Computed values

formula  system  method  remark  log10 of the equilibrium fractional coverage by the intact molecule, ignoring reactions (250 °C)
a-HfO₂ slab with 6.7 surface OH per nm²  dicarbonyl(cyclopentadienyl)cobalt adsorbed, lateral cell area 1.19 nm², under 10 Pa of gas  transition-state theory on rev-vdW-DF2//r2SCAN+rVV10  not checked against measurements; one patch of a glass that a learned potential made  -7.1